DFT results

Formula	Space group	Theory	Remark	net magnetic moment μ [Bohr magnetons per atom]
In₂ZnSiN₄	I4̄2m, #121	r²SCAN	-	0.00
LiPr₂C₂N₄F₃	C2/c, #15	r²SCAN	4f moments left out	0.00
MoK₂O₄	C2/m, #12	r²SCAN	-	0.00
In₂Mg₂Ba	I4/mmm, #139	r2SCAN+rVV10	-	0.00
MnTaHf	Imma, #74	r²SCAN	the magnetic order is undecided	0.22
LiMgAs	F-43m	HSE06	-	0.00
scheelite WSrO₄	I4₁/a, #88	PBEsol	-	0.00
In₂Ca₃O₆	Pmc2₁, #26	r²SCAN	-	0.00
CuTa3O8	C2/m	r2SCAN+rVV10	-	0.00
SnGa₄Sb₂Te	I4̄2m, #121	r2SCAN+rVV10	-	0.00
Nb₂ZrZnO₈	C2/c, #15	HSEsol	-	0.00
Ni₄Co₂U₃	P1̄, #2	r²SCAN	the magnetic order is undecided	0.52
Bi₅Se₈	F4̄3m, #216	r2SCAN+rVV10	-	0.00
CaCrTeO6	P-31c	r2SCAN+rVV10	-	0.00
IrSn₇Ag₁₆Te₁₆Se₈	Pm, #6	r2SCAN+rVV10	-	0.00
Rh₄Mg₄La₃	Immm, #71	r²SCAN	-	0.00